First-principles data

When Si dissolved in tantalum heminitride (Ta2N) [P-31m] (rich limits set by the pure elements or spontaneous vacancies, ignoring other compounds) is calculated with RPBE on r²SCAN geometries (remark: the same calculation in r2SCAN missed its lab check), the equilibrium activation energy of diffusion by Ta vacancies, from its most stable site (Ta-rich) is 5.31 eV and the equilibrium activation energy of diffusion by Ta vacancies, from its most stable site (N-rich) is 3.38 eV.
We ran r2SCAN on Co dissolved in tantalum disilicide (TaSi2) [P6222] (rich limits set by the pure elements or spontaneous vacancies, ignoring other compounds) (remark: this method missed its lab check; this route is in doubt) and found that its equilibrium activation energy of diffusion by Ta vacancies, from its most stable site (Ta-rich) is 10.62 eV and its equilibrium activation energy of diffusion by Ta vacancies, from its most stable site (Si-rich) is 7.21 eV.
When Co dissolved in ditantalum carbide (Ta2C) [P-3m1] (rich limits set by the pure elements or spontaneous vacancies, ignoring other compounds) is calculated with PBEsol on r²SCAN geometries (remark: the same calculation in r2SCAN missed its lab check), the equilibrium activation energy of diffusion by Ta vacancies, from its most stable site (Ta-rich) is 7.96 eV and the equilibrium activation energy of diffusion by Ta vacancies, from its most stable site (C-rich) is 6.96 eV.
When Mo dissolved in tantalum(IV) carbide (TaC) [Fm-3m] (rich limits set by the pure elements or spontaneous vacancies, ignoring other compounds) is calculated with optB86b-vdW on r²SCAN geometries (remark: the same calculation in r2SCAN missed its lab check; this route is in doubt), the equilibrium activation energy of diffusion by Ta vacancies, from its most stable site (Ta-rich) is 8.06 eV and the equilibrium activation energy of diffusion by Ta vacancies, from its most stable site (C-rich) is 7.46 eV.
When dissolved Ni in Ta4N3 [I4/mmm] (an ordered alloy, rich limits set by the pure elements or spontaneous vacancies, ignoring other compounds) is calculated with RPBE on r²SCAN geometries (remark: the same calculation in r2SCAN missed its lab check), the equilibrium activation energy of diffusion by Ta vacancies, from its most stable site (Ta-rich) is 3.77 eV and the equilibrium activation energy of diffusion by Ta vacancies, from its most stable site (N-rich) is 3.68 eV.
When W dissolved in tantalum(III) nitride (TaN) [P-6m2] (rich limits set by the pure elements or spontaneous vacancies, ignoring other compounds) is calculated with r2SCAN (remark: this method missed its lab check), the equilibrium activation energy of diffusion by Ta vacancies, from its most stable site (Ta-rich) is 7.24 eV and the equilibrium activation energy of diffusion by Ta vacancies, from its most stable site (N-rich) is 4.58 eV.